First-principles data

PET-OMat-S (machine-learned potential) predicts that CsRbLi2Te2 (P4mm) (on the lattice of CsKLi2Te2) has a lowest optical phonon frequency at Γ (imaginary shown as negative) of 51.67 1/cm.